Computed values

| Formula | Symmetry | Method | Electron density of states mass [m_e] | Effective density of conduction states at 300 K [per cm³] | Distance to the next conduction band of its spin [eV] | Hole mass [m_e] | Hole density of states mass [m_e] | Effective density of valence states at 300 K [per cm³] |
|---|---|---|---|---|---|---|---|---|
| triclinic RbFeAs2O7 | P-1 | r2SCAN+U | 19 | 2.1e+21 | 0.04 | 10 | 12 | 1e+21 |